First-principles data

1. a-InGaZnO4 (low density, 5.24 g/cc), In atom (bonded to 4 O; to 5 O without the defect; 2.23 Å from the defect) at an O vacancy (charge +2; the missing O was bonded to 1 In and 3 Zn; nearest metals In at 2.2 Å, Zn at 2.3 Å, Zn at 2.4 Å, Zn at 2.5 Å and Ga at 3.6 Å): HSE06 on r²SCAN geometries (remark: such values missed their lab check, which had only other elements; a learned potential made the glass; includes a lasting rearrangement of the glass) quadrupole coupling C_Q of ¹¹⁵In 188 MHz